Computed values

formula; symmetry; method; remark; frequency of the most unstable phonon mode [cm⁻¹]; phonon cutoff frequency [cm⁻¹]
CaAg2ZrF8; I-4; r²SCAN; has imaginary modes; -34; 534